Simulation summary

According to r2SCAN+rVV10, a free-standing (-111) slab of monoclinic (P21/c) HfO2 with 6 cation layers (2 Hf of the second cation layer replaced by Sm, with 1 O vacancy, per 44 Å² cell, no adsorbates) (remark: this method missed its lab check) has a segregation energy from the film's middle (negative if favorable) of -0.364 eV per Sm.